r2SCAN meta-GGA gives SnY2CaN (#123) an average Bader charge of Ca of 1.31 e, an average Bader charge of Y of 1.56 e, an average Bader charge of Sn of -2.39 e and an average Bader charge of N of -2.05 e. r2SCAN meta-GGA gives Y8SiSe4S3 (#166) an incompressibility of 84 GPa. r2SCAN meta-GGA predicts that Ni2SrAs2 (#129) has an atomic volume of 17.2 Å³/atom. r2SCAN meta-GGA predicts that AlNiIO6 (#102) has a first-order pressure coefficient of the electronic gap of 24.1 meV/GPa, a computed dE_g/d ln V of -4.81 eV, a computed V(∂Eg^dir/∂V) of -4.94 eV, a normalized volume derivative of the magnetic moment, (V/M)(dM/dV) of 0.01 and a bulk modulus under hydrostatic loading of 200 GPa. r2SCAN meta-GGA gives NiCePN (#129) a total magnetic moment per atom of 0.00 μB/atom. r2SCAN meta-GGA gives In2RhNi2Sc5 (#127) a ħω_p of 2.82 eV, a √⟨v_F²⟩ of 3.12 ×10⁵ m/s, an electrical resistivity times electron MFP of 21.2 ×10⁻¹⁶ Ω m², a ħω_p,min of 2.51 eV, a largest principal plasma frequency of 3.37 eV and a resistivity × MFP along the best axis of 17.0 ×10⁻¹⁶ Ω m². r2SCAN meta-GGA gives ScK2IO6 (#166) an electron mass m* in the basal (ab) plane of 6.3 m₀ and a c-axis electron effective mass of 1.0 m₀. r2SCAN meta-GGA gives CoNbAs2 (#62) a total magnetic moment per atom of 0.00 μB/atom. r2SCAN meta-GGA predicts that Au3SrBa5 (#10) has a Vzz at the Sr nucleus of 5.20 ×10²¹ V/m², an asymmetry parameter η of the Sr EFG tensor of 0.71, a Sr quadrupolar coupling magnitude of 38.3 MHz and a Sr NQR frequency ν_NQR (highest line) of 6.12 MHz. r2SCAN+rVV10 predicts that Bi2Hg (#15) has a ħω_p of 8.28 eV, a √⟨v_F²⟩ of 14.2 ×10⁵ m/s, an electrical resistivity times electron MFP of 10.5 ×10⁻¹⁶ Ω m², a ħω_p,min of 8.00 eV, a largest principal plasma frequency of 8.82 eV and a resistivity × MFP along the best axis of 9.07 ×10⁻¹⁶ Ω m². r2SCAN+rVV10 predicts that BiY2As (#194) has a DOS at the Fermi level of 0.17 per eV per atom. r2SCAN meta-GGA predicts that Sc6RhSb2 (P-62m) has a partial DOS of Sc 3d states at EF per eV and Sc atom of 0.68, a partial DOS of Rh 4d states at EF per eV and Rh atom of 0.19, a partial DOS of Sb 5s states at EF per eV and Sb atom of 0.009 and a partial DOS of Sb 5p states at EF per eV and Sb atom of 0.060. r2SCAN+rVV10 gives C10H8N2O6V2Zn (#2) a total magnetic moment per atom of 0.00 μB/atom. r2SCAN+U predicts that SnNiMgO4 (#74) has a number of electrons in occupied 2p states per O atom of 5.2 and a DOS-weighted average of E − E_VBM over occupied O 2p states of -3.24 eV. r2SCAN meta-GGA gives Tl3ScB2O6 (#164) a convex hull distance ΔE_hull of 17 meV/atom, a cohesive energy of 5.50 eV per atom, a density ρ of 7.22 g/cm3 and a formation energy per atom including spin-orbit coupling of -2.155 eV per atom. r2SCAN meta-GGA gives AgBaF4 (#140) an elastic stiffness C11 of 68.1 GPa, an elastic stiffness C12 of 44.5 GPa, an elastic stiffness C13 of 47.8 GPa, an elastic stiffness C33 of 93.2 GPa, an elastic stiffness C44 of 18.4 GPa and an elastic stiffness C66 of 22.7 GPa. r2SCAN meta-GGA predicts that Ti3Fe3N (Fd-3m) has a local magnetic moment on Ti of -0.44 μB and a local magnetic moment on N of 0.04 μB. r2SCAN meta-GGA predicts that Nb4CN (#12) has a mean imaginary dielectric constant ε₂ due to interband transitions at wavelengths of 800 to 2500 nm of 28. r2SCAN with spin–orbit coupling gives YBO3 (Pnma) a valence-band spin splitting of 0.00 meV, a coefficient α of the SOC-induced valence-band spin splitting of 0.00 eV Å, a conduction band spin-splitting energy of 0.00 meV and a spin-splitting parameter α of the conduction band of 0.00 eV Å. r2SCAN+rVV10 predicts that CaNa3K3I8 (#166) has an E_form of -1.63 eV per atom. r2SCAN+rVV10 predicts that Sr3CaSb2S (Immm) has an atomic volume of 34.5 Å³/atom. r2SCAN+rVV10 gives GdI4 (#12) a m*h (3° off [10−1]) of 1.6 m₀, a m*h (21° off [101]) of 6.1 m₀ and a m*h,b of 26 m₀. r2SCAN+rVV10 predicts that PdLaSr (#63) has an incompressibility of 30 GPa. r2SCAN meta-GGA predicts that NbZrSi (#62) has an average Bader charge of Zr of 1.37 e, an average Bader charge of Nb of 0.32 e and an average Bader charge of Si of -1.69 e.